DFT results

Calculations on NiTi2 in I4/mmm with r2SCAN yield a formation energy of -0.29 eV per atom. Experimentally, NiTi2 (Fd-3m) has a formation enthalpy of -20 kcal/mol (298 K).